Computed values

We ran SG4 on tetragonal Rb$_{2}$BaSiSe$_{4}$ (space group I$\bar{4}$2m) (remark: doubtful) and found that its direction-averaged hole mass m$_{h}$ (harmonic mean) is 1.381 m0.

We ran PBEsol on NaLaTi2O6 (space group P4/mmm) (+2% biaxial strain in the (100) plane, other dimensions held) (remark: doubtful) and found that its direction-averaged hole mass m$_{h}$ (harmonic mean) is 1.228 m0.

When ZnPb2S2Se (space group C2) is calculated with PBEsol (remark: doubtful: the gap is so narrow that the bands may be inverted), the direction-averaged hole mass m$_{h}$ (harmonic mean) is 0.300 m0.

We ran PBEsol on orthorhombic B$_{6}$NP$_{5}$ (space group Pmm2) and found that its direction-averaged hole mass m$_{h}$ (harmonic mean) is 0.291 m0, its modulus of rigidity (Hill average) is 148.2 GPa, its polycrystalline Young's modulus (Hill) is 350.2 GPa, its median of the energy distribution of optical transitions is 6.117 eV and its isotropic Poisson ratio (VRH) is 0.181.

When trigonal Al$_{3}$PAsSb (space group P3m1) (on the lattice of Ga3PAsSb) is calculated with PBEsol (remark: doubtful: the gap is so narrow that the bands may be inverted), the direction-averaged hole mass m$_{h}$ (harmonic mean) is 0.276 m0.

We ran r2SCAN+D4 on orthorhombic C$_{4}$H$_{9}$NO$_{3}$ (space group P2$_{1}$2$_{1}$2$_{1}$) (remark: doubtful) and found that its direction-averaged hole mass m$_{h}$ (harmonic mean) is 2.305 m0.

We ran PBEsol on chalcopyrite AgGaTe$_{2}$ (+1.5% biaxial strain in the (001) plane) (remark: doubtful: the gap is so narrow that the bands may be inverted) and found that its direction-averaged hole mass m$_{h}$ (harmonic mean) is 0.070 m0.

When monoclinic Pb$_{2}$GeCl$_{6}$ (space group C2/m) (on the lattice of Pb2GeBr6) is calculated with r2SCAN+rVV10, the direction-averaged hole mass m$_{h}$ (harmonic mean) is 1.736 m0.

We ran rev-vdW-DF2 on orthorhombic Ga$_{2}$O$_{3}$ (space group Pnma) (+0.75% uniaxial strain along [100]) and found that its direction-averaged hole mass m$_{h}$ (harmonic mean) is 3.113 m0, its energy relative to the unstrained structure is 0.455 meV atom⁻¹ and its uniaxial stress (tension positive) is 1.871 GPa.

When rhombohedral Al$_{7}$PAs$_{2}$Sb$_{4}$ (space group R3m) (at 4 GPa) is calculated with r2SCAN+D4, the direction-averaged hole mass m$_{h}$ (harmonic mean) is 0.303 m0.

We ran LDA on Pb2ZnF6 (space group I4/mmm) and found that its direction-averaged hole mass m$_{h}$ (harmonic mean) is 1.134 m0.

We ran r2SCAN+D3(BJ) on orthorhombic Ga$_{2}$STe$_{2}$ (space group Imm2) and found that its direction-averaged hole mass m$_{h}$ (harmonic mean) is 0.449 m0.

When CdSn3O4 (space group I4mm) is calculated with LDA, the direction-averaged hole mass m$_{h}$ (harmonic mean) is 0.573 m0.

We ran r2SCAN on trigonal Ho$_{2}$CN$_{2}$O$_{2}$ (space group P$\bar{3}$m1) and found that its direction-averaged hole mass m$_{h}$ (harmonic mean) is 2.137 m0 and its maximum atom-resolved spin moment is 3.903 Bohr magnetons.

We ran GAM on monoclinic Ag$_{2}$ZnSiSSe$_{3}$ (space group Cm) (remark: doubtful) and found that its direction-averaged hole mass m$_{h}$ (harmonic mean) is 0.851 m0.

We ran PBEsol+D3(BJ) on trigonal GaAlPAs (space group P3m1) and found that its direction-averaged hole mass m$_{h}$ (harmonic mean) is 0.209 m0.

When tetragonal Sn$_{3}$SiO$_{8}$ (space group I$\bar{4}$2m) is calculated with AM05 (remark: doubtful), the direction-averaged hole mass m$_{h}$ (harmonic mean) is 2.283 m0.

When orthorhombic HfNAt (space group Pmmn) is calculated with vdW-DF2 (remark: doubtful), the direction-averaged hole mass m$_{h}$ (harmonic mean) is 0.309 m0.

When ScNbF8 (space group Amm2) is calculated with rev-vdW-DF2 (remark: doubtful), the direction-averaged hole mass m$_{h}$ (harmonic mean) is 4.022 m0.

When monoclinic C$_{12}$H$_{6}$N$_{2}$O$_{2}$S$_{2}$ (space group P2$_{1}$/c) (at 2 GPa) is calculated with rev-vdW-DF2 (remark: doubtful), the direction-averaged hole mass m$_{h}$ (harmonic mean) is 5.712 m0.

We ran r2SCAN on monoclinic NaPbCoH$_{6}$ (space group Cm) (remark: doubtful) and found that its direction-averaged hole mass m$_{h}$ (harmonic mean) is 1.823 m0.

We ran GLLB-SC on monoclinic KTlO (space group C2/m) and found that its direction-averaged hole mass m$_{h}$ (harmonic mean) is 1.887 m0.

We ran TASK on orthorhombic Pb$_{2}$CdS$_{2}$Se (space group Imm2) (+0.75% shear strain between [001] and [100]) and found that its direction-averaged hole mass m$_{h}$ (harmonic mean) is 0.303 m0.

When BiBr2I (space group C2/m) is calculated with rev-vdW-DF2, the direction-averaged hole mass m$_{h}$ (harmonic mean) is 1.506 m0, the modulus of rigidity (Hill average) is 5.43 GPa, the polycrystalline Young's modulus (Hill) is 14.12 GPa and the isotropic Poisson ratio (VRH) is 0.300.

When Sc3GaAl4N8 (space group Cm) (+2% biaxial strain in the (010) plane, other dimensions held) is calculated with r2SCAN, the direction-averaged hole mass m$_{h}$ (harmonic mean) is 1.231 m0, the energy relative to the unstrained structure is 11.33 meV atom⁻¹ and the half-trace of the in-plane stress tensor (compression negative) is 7.555 GPa.

We ran SCAN on trigonal Ba$_{3}$Mg$_{2}$Cu$_{2}$As$_{4}$ (space group P$\bar{3}$m1) and found that its direction-averaged hole mass m$_{h}$ (harmonic mean) is 0.136 m0.

We ran r2SCAN on hexagonal BP (space group P6$_{3}$/mmc) and found that its direction-averaged hole mass m$_{h}$ (harmonic mean) is 0.363 m0.

We ran PBEsol on orthorhombic Cd$_{2}$Pb$_{2}$S$_{2}$SeTe (space group Amm2) and found that its direction-averaged hole mass m$_{h}$ (harmonic mean) is 0.489 m0.

When trigonal Mg$_{2}$SnS$_{4}$ (space group P$\bar{3}$m1) is calculated with LDA, the direction-averaged hole mass m$_{h}$ (harmonic mean) is 0.582 m0.

When trigonal GaAlP$_{2}$ (space group P3m1) is calculated with PBEsol, the direction-averaged hole mass m$_{h}$ (harmonic mean) is 0.323 m0.

We ran r2SCAN on rhombohedral Ca$_{2}$BiI (space group R$\bar{3}$m) (on the lattice of Sr2BiI) and found that its direction-averaged hole mass m$_{h}$ (harmonic mean) is 0.465 m0, its modulus of rigidity (Hill average) is 5.79 GPa, its polycrystalline Young's modulus (Hill) is 15.24 GPa, its second-order elastic constant C$_{11}$ is 34.67 GPa and its second-order elastic constant C$_{12}$ is 8.46 GPa.

We ran r2SCAN on hexagonal RbTlSc$_{2}$Se$_{4}$ (space group P$\bar{6}$m2) and found that its direction-averaged hole mass m$_{h}$ (harmonic mean) is 0.605 m0, its modulus of rigidity (Hill average) is 26.70 GPa, its polycrystalline Young's modulus (Hill) is 66.98 GPa, its second-order elastic constant C$_{11}$ is 80.62 GPa and its second-order elastic constant C$_{12}$ is 27.84 GPa.